Simulation summary

According to HSE, NbVAl2 (I4/mmm) has a formation energy from the elements of -0.35 eV atom⁻¹.
At the HISS level, tetragonal Zr2Ti2GeSi (P4mm, #99) (+2% biaxial strain parallel to (001), zero out-of-plane strain) shows a calculated band gap of 0.00 eV.